Simulation summary

With DFT-r2SCAN, we obtain for three-coordinated Si bonded to one Ge, one O and one Si near the interface of HfO2/SiO2 on Si0.5Ge0.5(001) biaxially strained to Si (0.7 Å into the Si0.5Ge0.5 from interface 1, the upper (001) face of Si0.5Ge0.5 against SiO2, total charge 0, reaction: Si• + NH3 → Si-NH2 + H) (remark: one path at one site in one model; the released atom ends up bonded, not free; not checked against measurements) an energy of the initial state relative to the neutral dangling bond alone and NH3 in the gas of -1.89 eV, an energy of the transition state relative to the neutral dangling bond alone and NH3 in the gas of 0.92 eV and an energy of the final state relative to the neutral dangling bond alone and NH3 in the gas of -0.64 eV.